Simulation summary

At the HSE12s+SOC level, HfAlSi [Fdd2] shows a density of states within about 0.2 eV of the Fermi energy of 0.526 states/eV per atom.